compound  space group  case  theory  remark  result
Sc5SbSe4  C2/m  Cl substituting for Se (site 1 of 2), 1 in 12  r2SCAN  -  density of states within about 0.4 eV of the Fermi level 0.579 states/eV per atom
AgHg2InSe4  I-42m  neutral H interstitial (H_i), 32-atom host supercell, chemical potentials taken from the elemental phases  PBEsol  -  formation energy 0.99 eV
Ti4AlCN2  P63/mmc  P substituting for N (PN), doped with 25% phosphorus  LDA  -  density of states within about 0.4 eV of the Fermi level 0.444 states/eV per atom
MnPd14Ag  P4/mmm  neutral Ag-on-Pd antisite (site 2 of 5), 32-atom cell, from the pure elements  PET-OMat-S (machine-learned potential)  -  formation energy -0.16 eV
TiMoSi(001) surface  Pnma  slab thickness = 4.0 Å  vdW-DF2  -  work function 4.32 eV
ZrPtPd2  P4/mmm  -  r²SCAN+SOC  doubtful: the average over energy may be far from the value at the Fermi level itself, and can even change the other way  density of states within about 0.4 eV of the Fermi level 0.432 states/eV per atom
Hf3Pt2PdZnIn2(010) surface  Amm2  slab thickness = 12.9 Å  HSE03  -  calculated band gap 0.00 eV
zinc-blende indium monoarsenide  -  Au substituting for In (AuIn), on 1 of 16 sublattice sites  SevenNet-0 (machine-learned potential)  -  substitution energy 0.48 eV